When the reaction O(surface) + 2 HBr(g) → 2 Br(surface) + H2O(g) on Br-substituted a-InGaZnO4 (initially bare, 1.7 O nm⁻² replaced, 2 Br for each) (in-plane supercell area: 1.16 nm2) is calculated with r2SCAN+rVV10 (remark: not checked against measurements; one patch of a glass that a learned potential made), the mean reaction energy (from zero up to this coverage) is -3.20 eV and the mean reaction energy (from 0.9 per nm² up to this coverage) is -2.95 eV.
We ran RPBE//r2SCAN+rVV10 on the reaction HBr(g) → HBr(surface, split or whole) on initially bare AlN(10-10) surface at HBr coverage of 6.5 nm⁻² (in-plane supercell area: 0.93 nm2) (remark: not checked against measurements) and found that its mean reaction energy (from zero up to this coverage) is -2.28 eV and its mean reaction energy (from 4.3 per nm² up to this coverage) is -1.08 eV.